Calculated properties

TiCl4 adsorbed on GaAs(100)-(2×2), ending in As-S pairs, molecularly adsorbed at 0.78 per nm²; r2SCAN+rVV10; shortest bond length between an Ti atom of the adsorbate and an As atom of the surface 2.75 Å; maximum adsorption-induced Ti–Cl bond length change 0.126 Å